Simulation summary

r²SCAN+rVV10 gives Al3O4 (space group C2/c, No. 15) a heat of formation of -3.14 eV per atom.

r²SCAN gives Sr3RhO5 (space group C2/c, No. 15) a calculated E_gap of 0.00 eV.

r²SCAN+rVV10 predicts that ZnBe2S3 (space group Cmc21, No. 36) has a V/N of 15.8 Å³/atom.

r²SCAN gives Sr5P2O2 (space group Pmn21, No. 31) a calculated E_gap of 1.71 eV.